First-principles data

At the r2SCAN meta-GGA level, Rb2Si2Se5 (C2/c, #15) shows a lattice parameter a of 16.07 Å, a unit-cell parameter b of 16.06 Å, a c-axis length of 9.440 Å, a ρ of 3.501 g cm⁻³, an avg. NN distance rNN of 2.501 Å and a conventional unit cell angle β of 104.3 °.

At the MS0 level, lanthanum zirconate pyrochlore shows a computed energy gap of 4.6 eV.